First-principles data

monoclinic In2Ga2Sb3As (Pm, no. 6) by PET-MAD-S 1.6 (machine-learned potential) -> Voigt–Reuss–Hill shear modulus 25.15 GPa, E_Hill 64.16 GPa, VRH Poisson's ratio 0.275, theoretical Vickers hardness (Hv, empirical model) 3.798 GPa, aggregate compressional wave velocity VP 3.825 km s⁻¹, vt (polycrystal) 2.130 km s⁻¹
tetragonal Cu2InGaSe4 (I-4, no. 82) by PBEsol -> Voigt–Reuss–Hill shear modulus 10.57 GPa, E_Hill 27.76 GPa, elastic stiffness coefficient c11 44.10 GPa, elastic stiffness coefficient c12 35.22 GPa, elastic stiffness coefficient c13 11.68 GPa
orthorhombic NbRu6Si5 (Cmmm, no. 65) by PET-OMat-S (machine-learned potential) -> Voigt–Reuss–Hill shear modulus 81.42 GPa, E_Hill 219.4 GPa, VRH Poisson's ratio 0.347, aggregate compressional wave velocity VP 6.309 km s⁻¹, vt (polycrystal) 3.052 km s⁻¹, θD from the mean sound velocity 431.1 K
hexagonal ZrIrPb (P-62m, no. 189) by PET-MAD-S 1.6 (machine-learned potential) -> Voigt–Reuss–Hill shear modulus 25.00 GPa, E_Hill 71.02 GPa, elastic stiffness coefficient c11 183.8 GPa, elastic stiffness coefficient c12 171.1 GPa, elastic stiffness coefficient c13 119.2 GPa, elastic stiffness coefficient c33 171.4 GPa
Ba4AsCl5 (Immm) by MACE-MPA-0 (machine-learned potential) -> Voigt–Reuss–Hill shear modulus 12.82 GPa, E_Hill 33.00 GPa, VRH Poisson's ratio 0.287, aggregate compressional wave velocity VP 3.468 km s⁻¹, vt (polycrystal) 1.895 km s⁻¹, θD from the mean sound velocity 188.3 K
MnFe2PtPd2 (P4mm) by MACE-MPA-0 (machine-learned potential) -> Voigt–Reuss–Hill shear modulus 70.37 GPa, E_Hill 184.8 GPa, elastic stiffness coefficient c11 258.6 GPa, elastic stiffness coefficient c12 82.10 GPa, elastic stiffness coefficient c13 143.1 GPa, elastic stiffness coefficient c33 234.0 GPa
monoclinic La5ScAs6 (C2/m, no. 12) by PET-OMAD-S (machine-learned potential) -> Voigt–Reuss–Hill shear modulus 20.60 GPa, E_Hill 55.64 GPa, VRH Poisson's ratio 0.351, aggregate compressional wave velocity VP 3.867 km s⁻¹, vt (polycrystal) 1.854 km s⁻¹, θD from the mean sound velocity 205.7 K
rhombohedral Y4SeS2 (R-3m, no. 166) by MACE-MPA-0 (machine-learned potential) -> Voigt–Reuss–Hill shear modulus 37.92 GPa, E_Hill 96.10 GPa, elastic stiffness coefficient c11 122.6 GPa, elastic stiffness coefficient c12 34.40 GPa, elastic stiffness coefficient c13 48.92 GPa, elastic stiffness coefficient c33 109.0 GPa
TaCo4Ga3 (I4/mmm) by PET-OMat-S (machine-learned potential) -> Voigt–Reuss–Hill shear modulus 73.00 GPa, E_Hill 191.5 GPa, elastic stiffness coefficient c11 287.4 GPa, elastic stiffness coefficient c12 80.99 GPa, elastic stiffness coefficient c13 140.4 GPa, elastic stiffness coefficient c33 225.6 GPa
monoclinic Zn4SbP3Cl4 (Cm, no. 8) by PET-OMAD-S+D3(BJ) (machine-learned potential) -> Voigt–Reuss–Hill shear modulus 18.58 GPa, E_Hill 46.11 GPa, VRH Poisson's ratio 0.241
rhombohedral Sc5Hf3C8 (R-3m, no. 166) by SevenNet-l3i5 (machine-learned potential) -> Voigt–Reuss–Hill shear modulus 126.7 GPa, E_Hill 306.3 GPa, elastic stiffness coefficient c11 342.6 GPa, elastic stiffness coefficient c12 87.45 GPa, elastic stiffness coefficient c13 96.58 GPa, elastic stiffness coefficient c33 330.0 GPa
AgAlGeS4 (P1) by PET-MAD-S 1.6 (machine-learned potential) -> Voigt–Reuss–Hill shear modulus 15.09 GPa, E_Hill 39.23 GPa, maximum phonon frequency at Γ (simulation cell) 489.9 cm⁻¹, relative energy vs. I-4 ordering 98.65 meV atom⁻¹, VRH Poisson's ratio 0.300, aggregate compressional wave velocity VP 3.885 km s⁻¹
orthorhombic Rb4ZrTiSb4 (I222, no. 23) by r2SCAN -> Voigt–Reuss–Hill shear modulus 6.42 GPa, E_Hill 17.13 GPa, VRH Poisson's ratio 0.335, aggregate compressional wave velocity VP 2.613 km s⁻¹, vt (polycrystal) 1.303 km s⁻¹
rhombohedral La3In3ZrTe8 (R-3m, no. 166), constrained to the Y3In3ZrTe8 lattice by PET-OMAD-S (machine-learned potential) -> Voigt–Reuss–Hill shear modulus 18.12 GPa, E_Hill 45.25 GPa, elastic stiffness coefficient c11 49.41 GPa, elastic stiffness coefficient c12 14.12 GPa, elastic stiffness coefficient c13 23.19 GPa, elastic stiffness coefficient c33 52.02 GPa
orthorhombic Ti3Mo (Cmcm, no. 63) by EAM (force field) -> Voigt–Reuss–Hill shear modulus 53.17 GPa, E_Hill 140.3 GPa, relative total energy (Immm phase taken as zero) -3.59 meV atom⁻¹, VRH Poisson's ratio 0.320, aggregate compressional wave velocity VP 5.890 km s⁻¹, vt (polycrystal) 3.032 km s⁻¹
monoclinic Ca2ScFe3O8 (Cm, no. 8) by MACE-MPA-0 (machine-learned potential) -> Voigt–Reuss–Hill shear modulus 73.17 GPa, E_Hill 188.4 GPa, VRH Poisson's ratio 0.288, aggregate compressional wave velocity VP 7.505 km s⁻¹, vt (polycrystal) 4.097 km s⁻¹, θD from the mean sound velocity 603.6 K
rhombohedral Li2MgZnN2 (R3m, no. 160) by PET-OMat-S (machine-learned potential) -> Voigt–Reuss–Hill shear modulus 79.49 GPa, E_Hill 190.6 GPa, elastic stiffness coefficient c11 206.8 GPa, elastic stiffness coefficient c12 47.17 GPa, elastic stiffness coefficient c13 62.91 GPa, elastic stiffness coefficient c33 190.8 GPa
ReCo2Si (Fm-3m) by r2SCAN (remark: doubtful) -> Voigt–Reuss–Hill shear modulus 85.47 GPa, E_Hill 230.0 GPa, elastic stiffness coefficient c11 312.6 GPa, elastic stiffness coefficient c12 216.0 GPa, elastic stiffness coefficient c44 125.2 GPa, VRH Poisson's ratio 0.346
triclinic C18H15ClF3NO (P1, no. 1) by SevenNet-l3i5+D3(BJ) (machine-learned potential) -> Voigt–Reuss–Hill shear modulus 4.44 GPa, E_Hill 11.70 GPa, VRH Poisson's ratio 0.319
InAl5P2As4 (Cm) by PET-MAD-S 1.6 (machine-learned potential) -> Voigt–Reuss–Hill shear modulus 39.00 GPa, E_Hill 98.37 GPa, VRH Poisson's ratio 0.261, theoretical Vickers hardness (Hv, empirical model) 5.889 GPa, aggregate compressional wave velocity VP 5.719 km s⁻¹, vt (polycrystal) 3.252 km s⁻¹
trigonal GaAl4BP6 (P3m1, no. 156) by PET-OMAD-S (machine-learned potential) -> Voigt–Reuss–Hill shear modulus 45.53 GPa, E_Hill 116.5 GPa, elastic stiffness coefficient c11 149.1 GPa, elastic stiffness coefficient c12 57.44 GPa, elastic stiffness coefficient c13 48.82 GPa, elastic stiffness coefficient c33 185.7 GPa
tetragonal Zr4Ni4LiAg (P4/mnc, no. 128) by PET-OMat-S (machine-learned potential) -> Voigt–Reuss–Hill shear modulus 41.34 GPa, E_Hill 110.7 GPa, maximum phonon frequency at Γ (simulation cell) 365.4 cm⁻¹, relative energy vs. P4/m ordering -5.009 meV atom⁻¹, VRH Poisson's ratio 0.338, aggregate compressional wave velocity VP 4.879 km s⁻¹
monoclinic BaPbHgO2Cl2 (Cm, no. 8) by PBEsol -> Voigt–Reuss–Hill shear modulus 13.91 GPa, E_Hill 37.13 GPa, VRH Poisson's ratio 0.335, aggregate compressional wave velocity VP 2.879 km s⁻¹, vt (polycrystal) 1.436 km s⁻¹
Pb2CN2Cl2 (C2/m) by MACE-MPA-0 (machine-learned potential) (remark: doubtful: it relaxed to a cell whose proportions differ from the given one's by over 8%) -> Voigt–Reuss–Hill shear modulus 8.06 GPa, E_Hill 21.86 GPa, VRH Poisson's ratio 0.355, aggregate compressional wave velocity VP 2.558 km s⁻¹, vt (polycrystal) 1.212 km s⁻¹, θD from the mean sound velocity 143.4 K
cubic CoRu7 (Fm-3m, no. 225) by SevenNet-0 (machine-learned potential) -> Voigt–Reuss–Hill shear modulus 20.76 GPa, E_Hill 60.73 GPa, elastic stiffness coefficient c11 291.2 GPa, elastic stiffness coefficient c12 261.5 GPa, elastic stiffness coefficient c44 25.98 GPa, VRH Poisson's ratio 0.463
orthorhombic HfTiNi (Pnma, no. 62) by SevenNet-l3i5 (machine-learned potential) -> Voigt–Reuss–Hill shear modulus 21.73 GPa, E_Hill 62.08 GPa, VRH Poisson's ratio 0.428, aggregate compressional wave velocity VP 4.268 km s⁻¹, vt (polycrystal) 1.512 km s⁻¹, θD from the mean sound velocity 200.5 K
trigonal Fe2Mn (P-3m1, no. 164) by MEAM (force field) -> Voigt–Reuss–Hill shear modulus 77.25 GPa, E_Hill 197.3 GPa, elastic stiffness coefficient c11 259.5 GPa, elastic stiffness coefficient c12 79.31 GPa, elastic stiffness coefficient c13 83.79 GPa, elastic stiffness coefficient c33 318.9 GPa
monoclinic Mg3CdHgSeTe4 (Cm, no. 8) by PBEsol -> Voigt–Reuss–Hill shear modulus 12.69 GPa, E_Hill 34.37 GPa, VRH Poisson's ratio 0.355, aggregate compressional wave velocity VP 3.354 km s⁻¹, vt (polycrystal) 1.592 km s⁻¹
trigonal Pb3Cd3S2Se4 (P-3m1, no. 164) by PBEsol -> Voigt–Reuss–Hill shear modulus 29.19 GPa, E_Hill 76.16 GPa, elastic stiffness coefficient c11 100.8 GPa, elastic stiffness coefficient c12 44.02 GPa, elastic stiffness coefficient c13 49.98 GPa, elastic stiffness coefficient c33 94.78 GPa
Co2NbGe2 (I4/mmm) by PET-OMat-S (machine-learned potential) -> Voigt–Reuss–Hill shear modulus 61.16 GPa, E_Hill 164.0 GPa, elastic stiffness coefficient c11 240.4 GPa, elastic stiffness coefficient c12 137.4 GPa, elastic stiffness coefficient c13 131.3 GPa, elastic stiffness coefficient c33 267.5 GPa
Zr2RuNiBi2 (I-42d) by r2SCAN -> Voigt–Reuss–Hill shear modulus 60.55 GPa, E_Hill 156.7 GPa, elastic stiffness coefficient c11 221.2 GPa, elastic stiffness coefficient c12 79.55 GPa, elastic stiffness coefficient c13 79.67 GPa
Ce6IrO12 (R-3) by SevenNet-l3i5 (machine-learned potential) -> Voigt–Reuss–Hill shear modulus 53.52 GPa, E_Hill 143.0 GPa, elastic stiffness coefficient c11 212.2 GPa, elastic stiffness coefficient c12 113.3 GPa, elastic stiffness coefficient c13 107.8 GPa, elastic stiffness coefficient c33 222.8 GPa